At the HISS level, interstitial H near the interface of SiO2 on relaxed Si0.5Ge0.5(001) (1.0 Å into the amorphous SiO2 from interface 2, bonded to 1 Ge + 1 Si at charge +1, bonded to 1 Si at charge -1) (remark: one site in one model; shallow levels aren't counted) shows a lowest-energy charge state with the Fermi level at the Si0.5Ge0.5 valence band edge of 1 e and a stable charge state for the Fermi level at the Si0.5Ge0.5 conduction band minimum of -1 e.